In$_2$SiTe (space group I-42d, no. 122), (1 0 1)-oriented surface
functional: r²SCAN+rVV10
remark: may be polar
surface energy: 0.7 J/m²

Zn$_4$TeSe$_2$S (space group I-42m, no. 121)
functional: G0W0@r²SCAN
calculated excess of the least direct gap over the band gap by G0W0, before the exciton: 0.00 eV

Mg3ZnTe4 (space group P-43m), neutral Mg vacancy
functional: r²SCAN+rVV10
change of the net moment by a vacancy: 0.00 μB

Ca$_4$GeSiO$_8$ (space group F-43m, no. 216), (1 0 0)-oriented surface
functional: r2SCAN meta-GGA
surface energy: 1.1 J/m²